formula & system & method & remark & reaction barrier referenced to the separately adsorbed reactants [eV] \\
\hline
the reaction cyclo[C(O)CCH2CHCCCH2CH2]* + O* → cyclo[C(O)CCHCHCCCH2CH2]* + OH* on Ir(100) & - & r2SCAN+rVV10//rev-vdW-DF2 & the same calculation in rev-vdW-DF2 missed its lab check & 1.34 \\
ALD surface step RuOF4* + Zn* → RuOF3* + ZnF* on Ru(0001) with 15.7 nm⁻² of preadsorbed Zn & 1.02 nm² surface supercell & optB88-vdW//rev-vdW-DF2 & the same calculation in rev-vdW-DF2 missed its lab check on clean surfaces' barriers; an adsorbed state may be short-lived; the path may rise further; the barrier may be too low, as DFT didn't follow the whole path; a lower minimum lies just before the saddle; only an estimate, as no saddle converged; the top lies below the separated reactants or products & -0.18 \\
the reaction Rh(acac)(cod)* + O* → Rh(cyclo[CH2CH2CHCHCH2CHCHCH])(acac)* + OH* on Rh(211) precovered with 7.9 O per nm² & 1.78 nm² cell, acac: acetylacetonate, cod: 1,5-cyclooctadiene & rev-vdW-DF2 & this method missed its lab check on clean surfaces' barriers; the surface itself rearranges; the layer rearranges into a higher form than its reference, and a lower one may exist & 1.78 \\
ALD surface step H2O* + Cl* → HCl* + OH* on Mo(110) with 5.3 nm⁻² of preadsorbed Cl & 1.12 nm² surface supercell & r2SCAN+rVV10//rev-vdW-DF2 & the same calculation in rev-vdW-DF2 missed its lab check on clean surfaces' barriers; the layer rearranges into a higher form than its reference, and a lower one may exist; the saddle has no imaginary mode on a rigid slab & 1.20 \\
reaction Zr(CH3CH(CH2)CH3)Cl3* + H* → ZrCl3* + CH3CH(CH3)CH3* on Al-terminated D023-ZrAl3(110) & - & RPBE//rev-vdW-DF2 & - & 0.55 \\